First-principles data

- orthorhombic Ga3N2As (Imm2), (100)-oriented surface, 5.1-Å-thick slab: DFT-LDA calculated E_g^dir 1.306 eV
- monoclinic Mo3SeS5 (Cm), two-dimensional (2D) nanosheet, 1 layer thick: SCAN calculated E_g^dir 1.825 eV